First-principles data

formula & system & method & Wiberg bond order from Ti to the ligand's alcohol O & Wiberg bond order from Ti to the ligand's alcohol OH & lowest Wiberg bond order from Ti to hydroxide & highest Wiberg bond order from Ti to hydroxide & lowest Wiberg bond order from Ti to water & highest Wiberg bond order from Ti to water \\
\hline
[Ti(C$_{4}$H$_{5}$O$_{6}$)(OH)$_{2}$(H$_{2}$O)$_{2}$]⁺(aq) & distorted octahedral, singlet, ligand bound by 1 alcohol O and 1 alcohol OH, protonated at carboxyl O ×2 and coordinated alcohol O; ligand, in any protonation state: L-tartrate & ωB97M-V/SMD//B3LYP-D4 with no outer waters & 0.87 & 0.21 & 1.06 & 1.07 & 0.30 & 0.34 \\